| Formula | Space group | Functional | Random phase approximation (RPA) bulk modulus B [GPa] |
|---|---|---|---|
| Y₅GeSe₄ | I4/m | the RPA on the bulk modulus (on r2SCAN's orbitals) | 81.3 |
| ZnAl2S4 | Fd-3m | the RPA on the bulk modulus (on r2SCAN's orbitals) | 97 |
| Hf₃GaC | Cmcm | the RPA on the bulk modulus (on r2SCAN's orbitals) | 160 |
| Zr4Zn2O | C2/m | the RPA on the bulk modulus (on r2SCAN's orbitals) | 129 |
| ordered Sc₃.₅In₁.₅N | Cmmm | the RPA on the bulk modulus (on r2SCAN's orbitals) | 103 |
| ordered Cd₀.₅Zn₀.₅Se | P4̄m2 | the RPA on the bulk modulus (on r2SCAN's orbitals) | 61 |
| Ba3Si2As4 | C2/c | the RPA on the bulk modulus (on r2SCAN's orbitals) | 43.6 |
| orthorhombic LaYO3 | Pnma | the RPA on the bulk modulus (on r2SCAN's orbitals) | 147.3 |
| Zn₃CrN₄ | Pmn2₁ | the RPA on the bulk modulus (on r2SCAN's orbitals) | 155 |
| ThTi₂O₆ (thorium titanate) | P3̄1m | the RPA on the bulk modulus (on r2SCAN's orbitals) | 186 |
| TiSn₂O₆ | P4₂/mnm | the RPA on the bulk modulus (on r2SCAN's orbitals) | 218 |
| ThB₂C | R3̄m | the RPA on the bulk modulus (on r2SCAN's orbitals) | 195 |
| B2 ScAl | - | the RPA on the bulk modulus (on r2SCAN's orbitals) | 82 |
| MgCdSe2 | P-4m2 | the RPA on the bulk modulus (on r2SCAN's orbitals) | 53.6 |
| B20 RuGe | P2₁3 | the RPA on the bulk modulus (on r2SCAN's orbitals) | 191 |
| InGaAlSb₃ | Imm2 | the RPA on the bulk modulus (on r2SCAN's orbitals) | 53.4 |
| TaGa₃ | I4/mmm | the RPA on the bulk modulus (on r2SCAN's orbitals) | 142 |
| Ruddlesden-Popper strontium orthotitanate | I4/mmm | the RPA on the bulk modulus (on r2SCAN's orbitals) | 140 |
| Ba3CaN2F2 | Cm | the RPA on the bulk modulus (on r2SCAN's orbitals) | 58.3 |
| Pt₂CuSn | I4/mmm | the RPA on the bulk modulus (on r2SCAN's orbitals) | 200 |
| Hf₃Al₄C₆ | R3̄m | the RPA on the bulk modulus (on r2SCAN's orbitals) | 203 |
| ZnTiN2 | Pna21 | the RPA on the bulk modulus (on r2SCAN's orbitals) | 164 |
| Sc₂CuSi₂ | C2/m | the RPA on the bulk modulus (on r2SCAN's orbitals) | 114 |
| AgAlTe2 | I-42d | the RPA on the bulk modulus (on r2SCAN's orbitals) | 49.6 |
| Au₂ZrAl | Fm3̄m | the RPA on the bulk modulus (on r2SCAN's orbitals) | 149.6 |
| Y2ScN3 | P-3m1 | the RPA on the bulk modulus (on r2SCAN's orbitals) | 182 |
| B82-Zr₂Al | P6₃/mmc | the RPA on the bulk modulus (on r2SCAN's orbitals) | 107 |
| Sc₄SbTe₃ | I4/mmm | the RPA on the bulk modulus (on r2SCAN's orbitals) | 66.5 |
| Si3Te2S | P-3m1 | the RPA on the bulk modulus (on r2SCAN's orbitals) | 58.4 |
| ZrZnGa₂ | P4/mmm | the RPA on the bulk modulus (on r2SCAN's orbitals) | 110.7 |
| Zr2RuAl3 | P63/mmc | the RPA on the bulk modulus (on r2SCAN's orbitals) | 139.5 |
| Sc₂NCl | R3̄m | the RPA on the bulk modulus (on r2SCAN's orbitals) | 100.5 |